First-principles data

At the DFT-PBEsol level, Cs2BaCd2Se4 (C2/m) (+3.6% uniaxial strain along [100]) shows a volume per atom of 35 Å³ per atom.